Simulation summary

Q: What does r2SCAN on HSE06 geometries give for B on Si's site next to a vacancy of C in 4H-SiC (P63mc) (4H polytype, charge 0, spin 1/2, on the hexagonal site of C and the quasi-cubic site of Si, about Cs symmetry, nucleus: C with 4 Si at 1.87 to 1.88 Å, 1.88 Å from the atom with the most spin) (remark: in a test radical the isotropic part was over 25% off the all-electron value)?
A: The ¹³C Fermi contact term a is 17.8 MHz and the axial component b of the carbon-13 hyperfine tensor (A∥ = a + 2b) is 3.63 MHz.

Task: estimate the HSE06-D3(BJ)//r2SCAN+rVV10 result for a full inhibitor layer of CF3COOH (bound by CF3COOH + OH* → C2O2F3* + H2O) on amorphous HfO2 with 6.7 OH per nm² (1.19 nm² cell, 4.2 molecules per nm²) (remark: r2SCAN+rVV10 missed its lab check on layers' densities and losses; one patch of a glass that a learned potential made).
Answer: average energy change of the reaction per molecule -0.59 eV and reaction energy for returning the most weakly bound molecule to the layer 0.00 eV

Task: estimate the ωB97M-V//ωB97X-D3(BJ) result for the gas-phase dissociative ionization e⁻ + GeF4(PMe3) → GeF3(PMe3) + F⁺ + 2 e⁻ (remark: not checked against measurements).
Answer: 0 K thermochemical threshold energy 22.60 eV

Task: estimate the PW6B95-D3(BJ)//ωB97X-D3(BJ) result for the vapor-phase ligand metathesis of Nb(CH<sub>3</sub>O)<sub>5</sub> with AlH<sub>3</sub> giving NbH(CH<sub>3</sub>O)<sub>4</sub> and AlH<sub>2</sub>(CH<sub>3</sub>O) (remark: not checked against measurements).
Answer: 298 K reaction enthalpy -20.3 kJ mol⁻¹

Q: What does LAK on r2SCAN geometries give for an O atom (bonded to 1 In, 2 Ga and 1 Zn; 3.20 Å from the defect) at an O vacancy (charge +2; the missing O was bonded to 1 In, 1 Ga and 1 Zn; nearest metals Ga at 2.3 Å, In at 2.5 Å, Zn at 2.7 Å, Ga at 2.7 Å and Ga at 3.2 Å) in amorphous InGaZnO<sub>4</sub> (remark: such values missed their lab check; a learned potential made the glass)?
A: The electric quadrupole coupling constant C_Q of the O-17 nucleus is 1.13 MHz.

Task: estimate the PBE0-D3(BJ)//ωB97X-D3(BJ) result for e + HfCl → Hf+ + Cl- + e (ion-pair production, gas phase) (remark: not checked against measurements; includes a large, rough spin-orbit shift; an atom's spin-orbit lowering may be too small).
Answer: 0 K thermochemical threshold energy 8.10 eV

Task: estimate the r2SCAN+rVV10 result for one triplet O2 molecule in low-density SiO<sub>2</sub> glass (at one cell's bottleneck, centred 3.15 Å from the nearest atom of the undisturbed glass, closest contact O to O 3.12 Å, at the transition state) (remark: the glass is a bond-switching model; the search can miss sites where the gas takes an electron or reacts; the top is approximate, as no saddle converged).
Answer: ω<sub>harm</sub> of the guest (highest mode, fixed host) 1640 cm⁻¹, 2nd highest harmonic vibrational wavenumber of the guest in the rigid glass 70 cm⁻¹, 3rd highest harmonic frequency from the guest-only partial Hessian 60 cm⁻¹ and harmonic vibrational frequency of the guest's 4th highest mode with the glass atoms frozen 50 cm⁻¹

Task: estimate the optB88-vdW on rev-vdW-DF2 geometries result for an ordered monolayer of the thiol C18H38S (R-SH → RS* + ½ H2, R = octadecyl) on bare Ag(111) (3.97 molecules per nm², 2 per cell) (remark: not checked against measurements; noisy by about 0.05 eV).
Answer: φ (uncoated substrate) 4.81 eV

Q: What does transition-state theory on r2SCAN+rVV10 give for the reaction Ti-O + H2O → Ti-OH + H-O of one molecule with one Ti-O bond in a-SrTiO<sub>3</sub> (at one 1.78 Å bond picked as typical, with the attacked Ti bonded to 4 O, and the leaving O to 1 Ti and 3 Sr at angles of 99°, 108° and 133° to the bond) (remark: not checked against measurements; a learned potential made the glass; other bonds change too; includes the molecule's move from another atom, where it may react more easily; the attacked bond doesn't fully break; no tunnelling or back reaction)?
A: The log10 of the frequency factor in s⁻¹ at 25 °C, zero-point term included is 13.8, the log10 of the frequency factor in s⁻¹ at 400 °C, zero-point term included is 13.4 and the log10 of the frequency factor in s⁻¹ at 900 °C, zero-point term included is 13.3.

Task: estimate the r2SCAN result for Sc incorporated on the Ga sublattice in beta-gallia (on the 4i site with 6 O neighbours at a mean 2.00 Å) (remark: this charge state isn't settled).
Answer: distance between Sc and its nearest neighbor O in the +1 charge state 2.01 angstrom and distance of the Sc atom from the lattice site, charge +1 0.09 angstrom

Task: estimate the PW6B95-D3(BJ)//ωB97X-D3(BJ) result for the exit-channel complex of the gas-phase TiF<sub>4</sub> + Al(C<sub>2</sub>H<sub>5</sub>)<sub>3</sub> → Ti(C<sub>2</sub>H<sub>5</sub>)F<sub>3</sub> + Al(C<sub>2</sub>H<sub>5</sub>)<sub>2</sub>F ligand exchange (singlet) (remark: not checked against measurements).
Answer: enthalpy relative to the separated reactants at 298 K -152.5 kJ mol⁻¹

Task: estimate the ωB97X-D3(BJ) result for gaseous VCl3I⁺ (singlet, cation of: trichloroiodovanadium).
Answer: V(center)–Cl(ligand) distance 2.049 angstrom, V–I distance 2.369 angstrom, chlorine–vanadium–chlorine angle 110 ° and Cl–V–I valence angle 109 °

Q: What does ωB97M-V//ωB97X-D3(BJ) give for the gas-phase dissociative ionization e⁻ + SF3Cl → SF2Cl⁺ + F + 2 e⁻ (remark: not checked against measurements)?
A: The 0 K thermochemical threshold energy is 11.85 eV.

Q: What does PBEsol give for the polar Pca2₁ phase of Hf<sub>0.5</sub>Zr<sub>0.5</sub>O<sub>2</sub> with 3.12 cat.% Mg and compensating vacancies on 1.56% of O sites (clamped to the polar phase's (111) plane at 0% biaxial strain, in its own lowest orientation, one quasi-random Zr16Hf15MgO63 cell) (remark: not checked against measurements)?
A: The smallest of the three pseudocubic lattice parameters is 5.041 angstrom, the intermediate pseudocubic lattice parameter is 5.065 angstrom and the longest edge of the pseudocubic cell is 5.235 angstrom.

Task: estimate the rev-vdW-DF2 result for CH<sub>3</sub>CH<sub>2</sub>CH<sub>2</sub>CH<sub>3</sub>* → CH<sub>3</sub>CH<sub>2</sub>CH<sub>2</sub>CH<sub>2</sub>* + H* on Al/Sc-terminated Al<sub>3</sub>Sc(111).
Answer: d(C–H) at the transition state for the bond being cleaved 1.63 angstrom, ν<sub>imag</sub> of the transition state (magnitude, slab frozen) 1042 cm⁻¹, total net Bader charge of the adsorbed species in the TS geometry -0.87 e and ZPE correction to the forward barrier -0.20 eV

Q: What does HSE06 give for substitutional C next to the Cu interstitial in Si (elemental silicon) (net spin 1 μB at charge 0 and 0 μB at charge -1, in a metastable form at charge 0) (remark: one charge is never the lowest (negative U); the pair isn't bound at some charges)?
A: The configuration coordinate displacement ΔQ for the 0/-1 transition is 10.16 amu^½ Å and the largest atomic displacement between the 0 and -1 charge states is 1.12 angstrom.

Task: estimate the PBEsol result for the BCC Mo asymmetric tilt GB (Σ3, GB planes (55-1)/(117), tilt axis [1-10]) (remark: the same calculation in r2SCAN missed its lab check).
Answer: GB energy 1.554 J/m²

Task: estimate the optB88-vdW//rev-vdW-DF2 result for bond scission in adsorbed AlH<sub>3</sub>(N(CH<sub>3</sub>)<sub>3</sub>) yielding the adsorbates AlH<sub>3</sub> and N(CH<sub>3</sub>)<sub>3</sub> on the Ir(111) facet (remark: this method puts whole depositions too far uphill; a bond is so stretched that an adsorbate may be little more than its pieces).
Answer: energy of reaction with all species adsorbed separately 0.15 eV

Q: What does r2SCAN give for Hg on Al's site in wurtzite AlN (P63mc) (in its lowest form at each charge) (remark: not checked against measurements)?
A: The transition level ε(0/+) measured from the VBM is 0.21 eV, the pressure coefficient of the energy separation from the VBM up to the (+1/0) level is -1 meV/GPa and the pressure coefficient of the energy separation from the (+1/0) level up to the CBM is 43 meV/GPa.

Task: estimate the r2SCAN on r2SCAN+rVV10 geometries result for the reaction Si-O + H2O → Si-OH + H-O of one molecule with one Si-O bond in a-CaMgSi<sub>2</sub>O<sub>6</sub> (mean over 3 typical bonds) (remark: barely checked against measurements; a learned potential made the glass; probably about 0.2 eV too low, to judge by coupled cluster on molecules; the search is unsure in glasses with a metal; at some sites the attacked bond doesn't fully break; includes the molecule's move from another atom, where it may react more easily; at some sites a higher saddle may lie on the way).
Answer: E<sub>TS</sub> − E(lowest state of the molecule beside the bond) 1.32 eV

Q: What does ωB97M-V//ωB97X-D3(BJ) give for the vapor-phase ligand metathesis of IrF<sub>6</sub> with Al(C<sub>2</sub>H<sub>5</sub>)<sub>3</sub> giving Ir(C<sub>2</sub>H<sub>5</sub>)F<sub>5</sub> and Al(C<sub>2</sub>H<sub>5</sub>)<sub>2</sub>F (remark: not checked against measurements; strong spin-orbit coupling is left out)?
A: The transition-state enthalpy at 298 K (relative to the separated reactants, quartet path, step 1 of 2) is -260.5 kJ/mol.

Q: What does r2SCAN+rVV10 on rescaled rev-vdW-DF2 geometries give for B substituting for one Ta atom at a depth of 2.2 Å in Ta(110) (remark: the same calculation in rev-vdW-DF2 missed its lab check on pure metals; a host atom moved far off its site)?
A: The B-on-Ta defect formation energy E<sub>f</sub> (chemical potentials: gas-phase BH<sub>3</sub> − 3/2 H<sub>2</sub> for B, elemental solid for Ta) is 0.08 eV and the impurity segregation energy, E(this site) − E(same site type 4.6 Å deep) is -0.69 eV.

Task: estimate the optB88-vdW//rev-vdW-DF2 result for the dissociation of adsorbed CH<sub>3</sub>NC(CH<sub>3</sub>)NCH into adsorbed CH<sub>3</sub>NC(CH<sub>3</sub>)NC and H on Ni(111) (remark: the same calculation in rev-vdW-DF2 missed its lab check).
Answer: transition-state energy relative to the adsorbed reactant 0.50 eV

Task: estimate the PBEsol ΔSCF on HSE06 geometries result for an O atom (bonded to 2 Al at 1.68 to 1.69 Å with an angle of 131°; 3.0 Å into the amorphous Al2O3 from the interface) in a stack of Al<sub>2</sub>O<sub>3</sub> on InGaZn<sub>4</sub>O<sub>7</sub> (both amorphous) (remark: atoms' shifts narrowly missed their lab check; one small model of the interface; includes this model's interface dipole).
Answer: ΔE<sub>B</sub>(O 1s) referenced to the average line position inside the a-InGaZn<sub>4</sub>O<sub>7</sub> layer -0.78 eV, initial-state component of the oxygen 1s chemical shift from the mean peak position inside the amorphous InGaZn<sub>4</sub>O<sub>7</sub> -2.13 eV and screening contribution to the O 1s binding energy shift relative to the average in the amorphous InGaZn<sub>4</sub>O<sub>7</sub> interior 1.35 eV

Q: What does PBE0-D3(BJ)//ωB97X-D3(BJ) give for the gas-phase ion-pair formation e⁻ + Pt(CO)2(NCMe) → Pt(CO)(NCMe)⁻ + CO⁺ + e⁻ (NCMe: acetonitrile) (remark: not checked against measurements)?
A: The 0 K thermochemical threshold energy is 14.20 eV.

Task: estimate the r2SCAN+rVV10 result for wurtzite GaN with Li on 8.33% of the cation sites and Hf on 16.7% of the cation sites (stress-free, one quasi-random Ga36Hf8Li4N48 cell) (remark: not checked against measurements).
Answer: low-frequency dielectric constant for E ⊥ c, clamped cell 10.40 and ε<sub>zz</sub> (static, z ∥ c) at constant strain 12.32

Q: What does r2SCAN give for the Σ17 (223)[1-10] symmetric tilt grain boundary in rock-salt ZrN (remark: not checked against measurements)?
A: The GB energy is 1.982 J/m² and the area-normalised excess volume is 0.48 angstrom.

Task: estimate the PBEsol result for the lithium copper phosphide LiCu<sub>2</sub>P<sub>2</sub> (I4/mmm, #139) (r2SCAN structure).
Answer: average Fermi velocity 8.16 ×10⁵ m/s

Task: estimate the r2SCAN-D4//ωB97X-D3(BJ) result for the gas-phase dissociative electron attachment e⁻ + WO2(OH) → WO2⁻ + OH (remark: not checked against measurements).
Answer: 0 K thermochemical threshold energy 3.25 eV

Task: estimate the G0W0 from r2SCAN + r2SCAN+rVV10 relaxation energies result for the Zn interstitial in 2H-molybdenum(IV) selenide (P6<sub>3</sub>/mmc, #194) (remark: a lower state may be missing; not converged with the cell's size; not checked against measurements).
Answer: transition level ε(+/2+) measured from the VBM 0.38 eV and transition level ε(0/+) measured from the VBM 0.69 eV

Q: What does HSE06 ΔSCF on r2SCAN+rVV10 geometries give for an F atom (bonded to Ti of the surface) of reacted F2 (split into 2 × F (on Ti)) on clean anatase TiO<sub>2</sub>(101) (coverage 0.86 per nm²) (remark: its lab check passed, but had no case like this; other products may be lower)?
A: The F 1s BE (vs. E<sub>vac</sub> of the adsorbate-free surface, one-point calibration to experiment) is 689.44 eV.

Q: What does RPBE//rev-vdW-DF2 give for CH<sub>2</sub>NH(ads) on RuAl(100) with Al termination (remark: the same calculation in rev-vdW-DF2 missed its lab check on binding energies)?
A: The harmonic Gibbs free energy of adsorption at 10 Pa and 200 °C is 0.14 eV, the harmonic Gibbs free energy of adsorption at 10 Pa and 300 °C is 0.41 eV and the harmonic Gibbs free energy of adsorption at 10 Pa and 400 °C is 0.67 eV.